transition-state theory on r2SCAN+rVV10 predicts that a single Cu adatom at an Sn-substituted A-type step of Cu(111), with every second edge atom replaced by Sn (remark: this method missed its lab check on barriers; the adatom is metastable, as it's lower once it enters or rearranges the surface; the added element's arrangement is assumed; the prefactor is assumed, and may be tenfold off; only a scale, as the barrier is under 3 kT) has a frequency per pathway of exchange descent at the step edge at 400 °C of 1.1e+11 s⁻¹. transition-state theory on RPBE with PBEsol's prefactor gives Rh/Rh(111), single adatom at a B-type step with alternating Rh and Ni edge atoms (remark: the same calculation in r2SCAN+rVV10 missed its lab check on barriers; the program warned about an electronic state; functionals disagree on its spin; the slab's magnetism may be an artefact; the added element's arrangement is assumed; the prefactor is assumed, and may be tenfold off) a frequency per pathway of exchange descent at the step edge at 25 °C of 2.1e+09 s⁻¹, a frequency per pathway of exchange descent at the step edge at 100 °C of 8.6e+09 s⁻¹, a frequency per pathway of exchange descent at the step edge at 250 °C of 4.3e+10 s⁻¹ and a frequency per pathway of exchange descent at the step edge at 400 °C of 1e+11 s⁻¹.